Computed values

When trigonal V2PuK3O8 (P-3m1) is calculated with DFT (r2SCAN), the local magnetic moment on Pu is 4.25 Bohr magnetons and the local magnetic moment on V is 0.07 Bohr magnetons.

We ran r²SCAN+U on orthorhombic V2BaO5 (Pmmn) and found that its max. atomic-sphere spin moment ms is 0.71 Bohr magnetons, its mean spin-splitting energy over the uppermost 1 eV of the occupied bands is 0.002 eV, its mean spin-splitting energy over the first 1 eV of the unoccupied bands is 0.006 eV and its energy change from the most favourable altermagnetic order to the most favourable competing order is 0.1 meV per magnetic atom.

When rhombohedral BaNaB9O15 (R3c) is calculated with DFT (r2SCAN), the average Bader volume per Na atom is 8.7 Å³, the average Bader volume per Ba atom is 26.0 Å³, the average Bader volume per B atom is 1.5 Å³ and the average Bader volume per O atom is 16.6 Å³.

We ran DFT (r2SCAN) on hexagonal Sn6V6Ho (P6/mmm) and found that its Fermi-level density of states g(EF) in the presence of SOC is 0.31 per eV per atom.

When trigonal MgDyKBr6 (P-31c) is calculated with r²SCAN+rVV10 (remark: 4f levels left out), the computed minimum direct energy gap is 4.90 eV.

We ran r²SCAN+rVV10 on orthorhombic Th2KSe6 (Immm) and found that its plasma frequency ωp is 4.00 eV, its rms band velocity at the Fermi level is 14.6 ×10⁵ m/s, its product of resistivity and mean free path is 44.5 ×10⁻¹⁶ Ω m², its ωp,min is 0.16 eV, its maximum plasma energy ħω_p is 6.93 eV and its electrical resistivity times electron mean free path (ρ·λ) for transport along the best axis is 14.8 ×10⁻¹⁶ Ω m².

We ran DFT (r2SCAN) on TaAu5 (P-62m) (remark: metallic, and in good metals electrons carry most of the heat) and found that its electronic thermal conductivity from the Wiedemann–Franz law at 300 K is 46 W/(m·K), its Pugh's ratio B/G is 3.80, its longitudinal sound velocity is 3.62 km/s, its transverse speed of sound is 1.60 km/s, its mean sound speed is 1.80 km/s, its Debye temperature (ΘD) is 207 K and its minimum lattice contribution to the thermal conductivity is 0.57 W/(m·K).

We ran DFT (r2SCAN) on tetragonal Al2PtIrSr (P4/nmm) and found that its average Bader volume per Sr atom is 17.4 Å³, its average Bader volume per Ir atom is 28.0 Å³, its average Bader volume per Pt atom is 36.6 Å³ and its average Bader volume per Al atom is 7.4 Å³.

We ran hybrid DFT (HSE06) on AuSCl (P-1) and found that its computed E_gap is 1.04 eV.

When orthorhombic InSrI2Br (Cmcm) is calculated with r²SCAN+rVV10, the mh* (DOS) is 1.4 m_0, the effective density of states at the valence band edge at 300 K is 4.3e+19 cm⁻³ and the energy separation ΔE to the next valence band is 0.31 eV.

When Zr4Co3Ni (Pmm2) is calculated with DFT (r2SCAN), the number of 4d electrons per zirconium atom in filled states is 3.1, the band center ε_4d − EF of occupied Zr states is -2.21 eV, the number of 3d electrons per cobalt atom in filled states is 7.9, the band center ε_3d − EF of occupied Co states is -1.93 eV, the number of 3d electrons per nickel atom in filled states is 8.8 and the band center ε_3d − EF of occupied Ni states is -2.24 eV.

When Sr2MgPt7P3 (I-4m2) is calculated with DFT (r2SCAN), the plasma frequency ωp is 2.40 eV, the rms band velocity at the Fermi level is 3.01 ×10⁵ m/s, the product of resistivity and mean free path is 30.1 ×10⁻¹⁶ Ω m², the ωp,min is 1.23 eV, the maximum plasma energy ħω_p is 2.81 eV and the electrical resistivity times electron mean free path (ρ·λ) for transport along the best axis is 22.2 ×10⁻¹⁶ Ω m².

We ran DFT (r2SCAN) on orthorhombic Zn10LaSr (Pmmm) and found that its L* is 84, its a* (CIELAB colour) is -3, its colour coordinate b* is -1 and its CIELAB chroma C* is 3.

We ran DFT (r2SCAN) on rhombohedral ScMg2BiO6 (R3) and found that its Pugh's ratio B/G is 1.78, its longitudinal sound velocity is 6.82 km/s, its transverse speed of sound is 3.86 km/s, its mean sound speed is 4.29 km/s, its Debye temperature (ΘD) is 566 K and its minimum lattice contribution to the thermal conductivity is 1.6 W/(m·K).

We ran r²SCAN+rVV10 on rhombohedral TlAsTe2 (R3m) and found that its conduction-band effective mass parallel to the ab plane is 0.24 m_0 and its electron effective mass along c is 0.13 m_0.

When Zr3Si (I4/mmm) is calculated with DFT (r2SCAN), the main component Vzz of the EFG tensor at Si is 0.64 ×10²¹ V/m² and the η of the EFG at Si is 0.00.

We ran DFT (r2SCAN) on orthorhombic Zn3Pt2Pd3 (Immm) and found that its shear modulus G is 46.6 GPa, its modulus of elasticity is 129 GPa, its Poisson coefficient is 0.38, its mass density is 13 g cm⁻³, its bulk modulus under hydrostatic loading is 179 GPa and its universal anisotropy index A^U is 3.2.

We ran DFT (r2SCAN) on orthorhombic InCuSeS (I212121) and found that its shear modulus G is 25.2 GPa, its modulus of elasticity is 67.2 GPa, its Poisson coefficient is 0.33, its mass density is 5.26 g cm⁻³, its bulk modulus under hydrostatic loading is 67.1 GPa and its universal anisotropy index A^U is 0.99.

We ran r²SCAN+U on monoclinic TiMnCaSrO6 (P21) and found that its number of 3d electrons per manganese atom in filled states is 4.8, its occupied Mn 3d band center relative to the valence band maximum is -3.94 eV, its number of 3d electrons per titanium atom in filled states is 2.0, its occupied Ti 3d band center relative to the valence band maximum is -3.30 eV, its number of 2p electrons per oxygen atom in filled states is 5.1 and its occupied O 2p band center relative to the valence band maximum is -2.26 eV.

When triclinic C28H20N2O4 (P-1) is calculated with r²SCAN+rVV10, the energy separation ΔE to the next valence band is 0.16 eV.

We ran DFT (r2SCAN) on hexagonal GaAuV4C2 (P-6m2) and found that its average Bader charge of V is 1.28 e, its average Bader charge of Au is -0.86 e, its average Bader charge of Ga is -0.65 e and its average Bader charge of C is -1.81 e.

We ran DFT (r2SCAN) on tetragonal Pt6MnSb (P4/mmm) and found that its max. atomic-sphere spin moment ms is 4.20 Bohr magnetons.

We ran DFT (r2SCAN) on hexagonal InPtRhLa (P-6m2) and found that its main component Vzz of the EFG tensor at Rh is -0.99 ×10²¹ V/m², its η of the EFG at Rh is 0.00, its main component Vzz of the EFG tensor at In is 15.8 ×10²¹ V/m², its η of the EFG at In is 0.00, its absolute value of the nuclear quadrupole coupling constant of indium is 295 MHz and its highest ν_NQR(In) is 49.2 MHz.

We ran DFT (r2SCAN) on Y3Rh4In4 (Immm) and found that its E_f is -0.69 eV/atom.